When a shorted capacitor of polar (Pca21) Hf0.5Zr0.5O2 (111) between Ru(0001) electrodes (6 cation planes thick, ordered alloy, hcp Ru strained to fit the film, abrupt single-domain model, polarization counted from cubic fluorite, with 1/2 O removed for each outermost cation at its top interface, polarized toward the top interface, planes counted from the interface that the polarization points away from) is calculated with r²SCAN+rVV10 (remark: not checked against measurements), the mean QTAIM charge of the cations in cation plane 1 is 2.56 e, the mean QTAIM charge of the cations in cation plane 2 is 2.67 e, the mean QTAIM charge of the cations in cation plane 3 is 2.67 e, the mean QTAIM charge of the cations in cation plane 4 is 2.67 e, the mean QTAIM charge of the cations in cation plane 5 is 2.67 e and the mean QTAIM charge of the cations in cation plane 6 is 2.30 e.